Simulation summary

When a Zn atom (bonded to 4 O; to 5 O without the defect; 3.48 Å from the defect) at an O vacancy holding one H (charge +1; as H on metal; the missing O was bonded to 1 In, 1 Ga and 2 Zn; nearest metals Ga at 1.9 Å, Zn at 2.3 Å, Zn at 2.4 Å, In at 2.5 Å and Zn at 3.2 Å) in InGaZnO4 with an amorphous structure is calculated with r²SCAN (remark: such values missed their lab check; a learned potential made the glass), the ⁶⁷Zn C_Q is 12.7 MHz and the quadrupole asymmetry parameter η is 0.62.